Simulation summary

BaWFeP2 (space group I-4m2), (100) surface, 5.8 Å film | PBEsol+SOC | magnetic moment: 0.33 μ_B/atom
Fe2PtPdNi2 (space group P4/mmm) | DFT-r2SCAN | magnetic moment: 1.37 μ_B/atom
TiFe3Al2 (space group P4/mmm) | HISS | magnetic moment: 0.39 μ_B/atom
CsRbPuO2Br4 (space group Cm) | HSE12s | magnetic moment: 0.22 μ_B/atom
CoNiCu3 (space group I4mm), (110) surface, 7.0 Å film | DFT-PBEsol | magnetic moment: 0.44 μ_B/atom
MgCrAlO4 (space group Imma) | DFT-r2SCAN | magnetic moment: 0.43 μ_B/atom
Ir2RhCo3 (space group P3m1) | SOGGA | magnetic moment: 0.87 μ_B/atom
Pb2FeBiO6 (space group C2/m), (010) surface, 8.5 Å film | DFT-r2SCAN (remark: not the ground state) | magnetic moment: 0.37 μ_B/atom